## Cd$_{2}$ZnTe$_{3}$ (space group #44), -3% biaxial strain in the (010) plane
LDA results
m$_{h}$* (harmonic average over directions): 0.170 m₀
ΔE vs. the undeformed cell: 14.20 meV atom⁻¹
average in-plane stress (σ$_{xx}$ + σ$_{yy}$)/2 (tensile > 0): -2.418 GPa

## h-BN (space group P63/mmc), +1.6% uniaxial strain along [1-100]
non-SCC DFTB+LJ (tight binding) results
remark: doubtful
m$_{h}$* (harmonic average over directions): 0.976 m₀

## MgCdZn2Si2O8 (space group C2), -1.5% biaxial strain in the (010) plane, other dimensions held
GGA-PBEsol results
remark: doubtful
m$_{h}$* (harmonic average over directions): 2.591 m₀

## InB$_{5}$N$_{6}$ (space group #8)
r²SCAN results
remark: doubtful
m$_{h}$* (harmonic average over directions): 1.007 m₀

## Ba$_{2}$PbTiO$_{6}$ (space group #225)
LAK results
remark: doubtful
m$_{h}$* (harmonic average over directions): 1.280 m₀

## Li$_{4}$PCl (space group #166), -1% biaxial strain in the (0001) plane
GGA-PBEsol results
remark: doubtful
m$_{h}$* (harmonic average over directions): 0.459 m₀

## YSc$_{2}$InN$_{4}$ (space group #10), +1.2% biaxial strain in the (001) plane
r²SCAN results
m$_{h}$* (harmonic average over directions): 0.423 m₀
ΔE vs. the undeformed cell: 4.535 meV atom⁻¹
average in-plane stress (σ$_{xx}$ + σ$_{yy}$)/2 (tensile > 0): 5.021 GPa

## Ge$_{8}$SSe$_{4}$Te$_{3}$ (space group #6)
rev-vdW-DF2 results
m$_{h}$* (harmonic average over directions): 0.318 m₀

## BaPSe$_{3}$ (space group #14)
GGA-PBEsol results
remark: doubtful
m$_{h}$* (harmonic average over directions): 1.027 m₀

## Ba$_{2}$ZrHfO$_{6}$ (space group #225)
MS2 results
remark: doubtful
m$_{h}$* (harmonic average over directions): 1.238 m₀

## BaSr$_{2}$Sn$_{3}$O$_{9}$ (space group #123)
r²SCAN results
m$_{h}$* (harmonic average over directions): 1.470 m₀

## KNaH$_{2}$Te$_{2}$ (space group #6)
GGA-PBE results
m$_{h}$* (harmonic average over directions): 0.643 m₀

## Y$_{3}$InAlN$_{5}$ (space group #8)
GGA-PBE results
m$_{h}$* (harmonic average over directions): 1.014 m₀

## ZnGaAlO$_{4}$ (space group #160), +1.12% shear strain between [11-20] and [1-100]
GGA-PBEsol results
remark: doubtful
m$_{h}$* (harmonic average over directions): 1.280 m₀

## BNbO$_{4}$ (space group #141), +1.5% shear strain between [110] and [001]
GGA-PBE results
m$_{h}$* (harmonic average over directions): 1.901 m₀
ΔE vs. the undeformed cell: 0.927 meV atom⁻¹
shear component of the stress tensor: 2.173 GPa

## HfZr$_{3}$S$_{8}$ (space group #1), -2.4% uniaxial strain along [100]
GFN1-xTB (tight binding) results
m$_{h}$* (harmonic average over directions): 0.692 m₀
ΔE vs. the undeformed cell: 3.009 meV atom⁻¹
stress along the uniaxial loading direction (positive for tension): -1.843 GPa

## LaAl$_{2}$BiO$_{6}$ (space group #155)
GGA-PBE results
m$_{h}$* (harmonic average over directions): 1.764 m₀

## HfSnGe$_{2}$O$_{8}$ (space group #82)
mBJ results
remark: doubtful
m$_{h}$* (harmonic average over directions): 1.614 m₀

## SrCaTi$_{2}$O$_{6}$ (space group #123)
rSCAN results
remark: doubtful
m$_{h}$* (harmonic average over directions): 1.151 m₀

## MgZn$_{3}$O$_{4}$ (space group #8), -4.5% biaxial strain in the (100) plane
GGA-PBE results
m$_{h}$* (harmonic average over directions): 0.726 m₀
average in-plane stress (σ$_{xx}$ + σ$_{yy}$)/2 (tensile > 0): -10.26 GPa

## Hf$_{2}$S$_{3}$Se (space group #156), at 2 GPa
PBE+D3(BJ) results
m$_{h}$* (harmonic average over directions): 0.288 m₀

## SrLa2SnO6 (space group P21/c), at 3 GPa
GGA-PBEsol results
remark: doubtful
m$_{h}$* (harmonic average over directions): 1.754 m₀

## β-Mg$_{3}$As$_{2}$ (space group #164)
revTPSS results
m$_{h}$* (harmonic average over directions): 0.195 m₀

## Sn$_{2}$HfTiO$_{6}$ (space group #38), +2.4% uniaxial strain along [001], other dimensions held
revPBE results
m$_{h}$* (harmonic average over directions): 0.529 m₀